Simulation summary

non-crystalline InGaZnO₄ formed by cooling at 3 kelvin per picosecond, O atom (bonded to 1 In, 1 Ga and 1 Zn; 3.62 Å from the defect) at interstitial H (charge +1; as a hydroxyl; nearest metals Zn at 2.4 Å, Zn at 2.5 Å, In at 2.6 Å, Ga at 2.9 Å and In at 3.0 Å) by HSE06 on r2SCAN geometries (remark: such values missed their lab check; a learned potential made the glass; includes a lasting rearrangement of the glass) -> nuclear quadrupole coupling constant C_Q of ¹⁷O 3.53 MHz